First-principles data

tetragonal ordered Hf0.5Ti0.5O2 in I4_1/a, No. 88 was studied in r²SCAN (remark: doubtful: it includes the strain energy of another functional's geometry), where its HfO2–TiO2 mixing energy (P42/nmc endmembers as reference) equals -62.19 meV per atom.

tetragonal ordered Hf0.25Ti0.75O2 in I-42m, No. 121 was studied in GGA-PBE (remark: doubtful: it includes the strain energy of another functional's geometry), where its HfO2–TiO2 mixing energy (P42/nmc endmembers as reference) equals -13.74 meV per atom.